a-InGaZnO4 model prepared by cooling at 270 K/ps, Zn atom (bonded to 4 O; 3.24 Å from the defect) at interstitial H (charge -1; as a hydroxyl; nearest metals Zn at 2.5 Å, Ga at 2.6 Å, Zn at 2.6 Å, Ga at 2.8 Å and In at 2.8 Å) / LAK on r²SCAN geometries (remark: such values missed their lab check; a learned potential made the glass; it may ionize in a larger cell; metals trap two of the electrons, and in HSE06 such forms are almost never as stable as charge +1) / ⁶⁷Zn C_Q: -28.6 MHz